At the r2SCAN+rVV10 level, PaAu₂ [P6/mmm] (NSP calculation) shows a calculated energy band gap of 0.00 eV.